First-principles data

At the DFT-r2SCAN level, tetragonal TiTaWRu (P4mm) shows a modulus of rigidity of 96.8 GPa, a modulus of elasticity of 256 GPa, a Poisson's ratio of 0.32, a calculated density of 13.6 g/cm^3, a bulk modulus of 239 GPa and a universal elastic anisotropy index of 0.09.
According to r2SCAN with spin–orbit coupling, tetragonal VGa (P4/mmm) has a magnetocrystalline anisotropy constant of 0.57 MJ/m³ and a MAE of 0.10 meV per magnetic atom.
According to DFT-r2SCAN, rhombohedral Au4HgP10 (R3m) has a DOS at EF of 0.44 per eV per atom.
According to r2SCAN+rVV10, triclinic C13H9BCl3N (P-1) has a number of 2p electrons per carbon atom in filled states of 2.8, a DOS-weighted average of E − E_VBM over occupied C 2p states of -4.84 eV, a number of 1s electrons per hydrogen atom in filled states of 0.7, a DOS-weighted average of E − E_VBM over occupied H 1s states of -5.72 eV, a number of 2p electrons per boron atom in filled states of 1.3 and a DOS-weighted average of E − E_VBM over occupied B 2p states of -4.77 eV.
At the DFT-r2SCAN level, orthorhombic Ni5Ir (Cmmm) shows a plasma energy ħω_p of 5.45 eV, a r.m.s. Fermi speed of 3.31 ×10⁵ m/s, a ρ0 × λ of 6.97 ×10⁻¹⁶ Ω m², a minimum plasma energy ħω_p of 4.99 eV, a highest plasma frequency ωp in any direction of 5.88 eV and a best-axis ρλ of 6.21 ×10⁻¹⁶ Ω m².
According to DFT-r2SCAN, cubic MgNbRuGa (F-43m) has a ⟨V_Bader⟩(Mg) of 5.1 Å3, a ⟨V_Bader⟩(Nb) of 16.5 Å3, a ⟨V_Bader⟩(Ru) of 22.5 Å3 and a ⟨V_Bader⟩(Ga) of 17.2 Å3.
According to DFT-r2SCAN, tetragonal CaGaSn2 (I4/mmm) has a DOS at EF with SOC of 0.43 per eV per atom.
According to DFT-r2SCAN, orthorhombic BaRh2B2 (Fddd) has a Fermi-level DOS projected onto Ba 5d orbitals (per eV per Ba atom) of 0.22, a Fermi-level DOS projected onto Rh 4d orbitals (per eV per Rh atom) of 0.18 and a Fermi-level DOS projected onto B 2p orbitals (per eV per B atom) of 0.23.
According to DFT-r2SCAN, triclinic CuIrF6 (P-1) has a magnetic moment of 0.2 Bohr magnetons per atom.
According to r2SCAN+U, monoclinic Sr2Ca2MnFe3O12 (Pm) has a formation energy per atom of -2.3 eV atom⁻¹.
According to DFT-r2SCAN, orthorhombic HfNbO4 (Cmmm) has a Nb–O nearest-neighbor distance of 2.05 angstrom and a Hf–O nearest-neighbor distance of 2.08 angstrom.
At the DFT-r2SCAN level, orthorhombic WMo3B4 (Imm2) shows an average Bader charge of W of 0.81 e, an average Bader charge of Mo of 0.75 e and an average Bader charge of B of -0.77 e.
According to DFT-r2SCAN, the 119Sn Mössbauer parameters of orthorhombic Sr3Ga2SnSi (Imm2) has a Sn isomer shift δ (vs. CaSnO3 or SnO2) of 1.85 mm/s, a quadrupole splitting (QS) at the Sn site of 0.67 mm/s, a principal EFG component Vzz at the Sn site of -7.90 ×10²¹ V/m² and an EFG asymmetry (Sn) of 0.43.
According to DFT-HSE06, triclinic Ce4Pu3O12 (P-1) has a size of the largest magnetic moment inside any plutonium atomic sphere of 3.65 Bohr magnetons and a size of the largest magnetic moment inside any cerium atomic sphere of 0.90 Bohr magnetons.
At the DFT-r2SCAN level, rhombohedral K3Tl3PtO8 (R-3m) shows a band gap pressure coefficient of 36.2 meV/GPa, a calculated derivative of the band gap with respect to ln V of -2.79 eV, a calculated volume deformation potential of the minimum direct band gap of -3.25 eV and a bulk modulus of 76.9 GPa.
At the r2SCAN+rVV10 level, monoclinic C9H18N2O4 (P2_1) shows an electron density-of-states effective mass of 4.2 m_0, an effective density of states in the conduction band at room temperature of 2.2e+20 cm^-3, an energy offset of the second conduction band from the first of 0.03 eV, a mh* of 7.5 m_0, a valence-band density-of-states effective mass of 9.8 m_0 and an effective density of states for holes at room temperature of 7.7e+20 cm^-3.